1. Ni₂Ge(0001) slab (P6₃/mmc), outermost layer NiGe, subsurface Ni: r2SCAN meta-GGA vacuum work function 4.6 eV
2. CaAuSi(101) slab (Imm2), outermost layer Ca, subsurface 2 Si: r2SCAN meta-GGA vacuum work function 2.2 eV
3. TiW₅(110) slab (Cmmm), outermost layer half a plane of Ti, subsurface W: r2SCAN meta-GGA vacuum work function 3.9 eV
4. La3Ag (P4/mmm), (001) surface, ending in La over La and Ag: r2SCAN meta-GGA vacuum work function 2.8 eV
5. zinc-blende BAs(100) slab, outermost layer half a plane of As, subsurface B: r2SCAN meta-GGA vacuum work function 5.0 eV
6. Y₆C₂PSe₃(001) slab (C2/m), outermost layer Y, subsurface Se: r2SCAN meta-GGA vacuum work function 3.5 eV
7. Ti₄CoBi₂(110) slab (I4/mcm), outermost layer 2 Ti, subsurface Bi: r2SCAN meta-GGA vacuum work function 3.9 eV
8. CrCoPt₂(001) slab (P4/mmm), outermost layer CrCo, subsurface 2 Pt: r2SCAN meta-GGA vacuum work function 4.2 eV